Simulation summary

Within r²SCAN+SOC, the neutral Sn self-interstitial in intermetallic Ba2AgZn3Sn4 (P-4m2) (periodic cell with 30 atoms) is found to have a density of states within about 0.4 eV of the Fermi level of 0.263 states/eV per atom.

Within DFT-LDA, Ag6NiF8 (R-3) is found to have a density of states within about 0.4 eV of the Fermi level of 0.354 states/eV per atom, a spin polarisation near the Fermi level of -54.15 % and a largest spin moment on one atom of 1.647 μB.

Within DFT-LDA, Ni6In2SnSb (Pmm2) is found to have a density of states within about 0.4 eV of the Fermi level of 0.614 states/eV per atom.

Within r2SCAN meta-GGA, Sc incorporated on the Ti sublattice in titanium vanadium molybdenum oxide TiVMo2O6 (R3) (1 in every 4 substituted) (remark: doubtful: the cells may differ in a second way, such as a distortion that only some of them made, so their differences needn't come from the stated change) is found to have a density of states within about 0.4 eV of the Fermi level of 0.158 states/eV per atom and a spin polarisation near the Fermi level of -12.06 %.

Bi incorporated on the Ti sublattice in tungsten titanium molybdenum telluride W2TiMoTe8 (Pmm2) (1 in every 4 substituted) was studied in rVV10, where its density of states within about 0.4 eV of the Fermi level equals 0.419 states/eV per atom.

Within DFT-LDA, a neutral In monovacancy (next to 12 Sr) in strontium indium oxide Sr7In3O2 (P2/m) (periodic cell with 24 atoms) is found to have a density of states within about 0.4 eV of the Fermi level of 0.409 states/eV per atom.

A neutral Al-on-Co antisite in RuCoNi2Al4 (P4/mmm) (32-atom cell) was studied in r²SCAN+rVV10, where its density of states within about 0.4 eV of the Fermi level equals 0.286 states/eV per atom, its spin polarisation near the Fermi level equals 7.72 %, its net spin moment of the cell equals 3.674 μB and its largest spin moment on one atom equals 1.109 μB.

In incorporated on the Al sublattice (site 2 of 2) in D022 NbAl3 (dopant: In, 6.67%) was studied in LDA (VWN), where its density of states within about 0.4 eV of the Fermi level equals 0.189 states/eV per atom.

Neutral Ga on the Ge site in strontium gallium germanide Sr4Ga3Ge (Pmm2) (periodic cell with 32 atoms) was studied in GGA-PBEsol, where its density of states within about 0.4 eV of the Fermi level equals 0.733 states/eV per atom.

intermetallic Ag4AlGa (Pmc2_1) was studied in GGA-PBEsol, where its density of states within about 0.4 eV of the Fermi level equals 0.249 states/eV per atom.

A neutral Li interstitial in MnO2 (Pnnm) (24-atom cell) was studied in r2SCAN meta-GGA, where its density of states within about 0.4 eV of the Fermi level equals 0.159 states/eV per atom, its net spin moment of the cell equals 0.049 μB and its largest spin moment on one atom equals 2.693 μB.

A neutral Zr monovacancy in intermetallic Zr3IrGa5 (P31m) (periodic cell with 27 atoms) was studied in HISS, where its density of states within about 0.4 eV of the Fermi level equals 0.226 states/eV per atom.

TiPtAuCu (I-4m2) was studied in HSE06 hybrid DFT, where its density of states within about 0.4 eV of the Fermi level equals 0.431 states/eV per atom.

Within HSE06 hybrid DFT, VAgGa (P4/nmm) is found to have a density of states within about 0.4 eV of the Fermi level of 0.309 states/eV per atom.

Y2Ni4AuAs3 (P-4m2) was studied in GGA-PBEsol, where its density of states within about 0.4 eV of the Fermi level equals 0.612 states/eV per atom.

Within r2SCAN meta-GGA, the lanthanum tin antimonide LaSn2Sb (P4/mmm) is found to have a density of states within about 0.4 eV of the Fermi level of 0.564 states/eV per atom.

intermetallic CaYAgCu (F-43m) was studied in GGA-PBEsol, where its density of states within about 0.4 eV of the Fermi level equals 0.692 states/eV per atom.

Within r2SCAN meta-GGA, a neutral Hf monovacancy (site 2 of 3) in Hf3ZrSe7Te (P3m1) (periodic cell with 36 atoms) is found to have a density of states within about 0.4 eV of the Fermi level of 0.304 states/eV per atom.

Within GGA-PBEsol, P incorporated on the As sublattice (7-fold site) in scandium arsenide Sc3As2 (Pnma) (1 in every 16 substituted) is found to have a density of states within about 0.4 eV of the Fermi level of 0.812 states/eV per atom.

Within DFT-LDA, a neutral Sn monovacancy (12-fold site) in intermetallic ScCu5Sn2 (P4/mmm) (periodic cell with 32 atoms) is found to have a density of states within about 0.4 eV of the Fermi level of 0.372 states/eV per atom.

Pt substituting for Rh in Mg3TiRh4 (P4/mmm) (1 in 16) was studied in GGA-PBEsol, where its density of states within about 0.4 eV of the Fermi level equals 0.375 states/eV per atom.

Hf3NbMo2N6 (R3) was studied in SCAN+rVV10, where its density of states within about 0.4 eV of the Fermi level equals 0.266 states/eV per atom.

Lu incorporated on the Pt sublattice (next to 10 Pt and 2 Ti) in intermetallic TiPt8 (I4/mmm) (1 in every 24 substituted) was studied in HISS, where its density of states within about 0.4 eV of the Fermi level equals 0.535 states/eV per atom.

In incorporated on the Ge sublattice (next to 3 Ir and 6 Mg) in magnesium iridium germanide MgIrGe (P-62m) (1 in every 9 substituted) was studied in MS-PBEl, where its density of states within about 0.4 eV of the Fermi level equals 0.328 states/eV per atom.